First-principles data

According to r2SCAN+D3(BJ), AsBr5K2 (space group C2) has a mean high-frequency relative permittivity of 2.893 and a static refractive index n(0) averaged over directions of 1.701.
According to r2SCAN+D3(BJ), the magnesium zinc oxide MgZn7O8 (space group P3m1) (under biaxial strain of +1.5% in the (0001) plane) has a mean high-frequency relative permittivity of 4.068 and a static refractive index n(0) averaged over directions of 2.017.
At the r2SCAN+D4 level, Cs2I4Se (space group I4/mmm) (under biaxial strain of -3% in the (001) plane) shows a mean high-frequency relative permittivity of 3.965 and a static refractive index n(0) averaged over directions of 1.991.
According to r2SCAN+D3(BJ)-ATM, SSe3Zn4 (space group I-42m) has a mean high-frequency relative permittivity of 6.158, a static refractive index n(0) averaged over directions of 2.482 and a birefringence Δn (ne − no) of 0.001.